{"compound": "lanthanum yttrium oxide (La₇YO₁₂)", "space_group": "#6", "method": "HSE06", "mean distance from Y to its 7 nearest neighbours [Å]": 2.465, "mean distance from La to its 7 nearest neighbours [Å]": 2.548}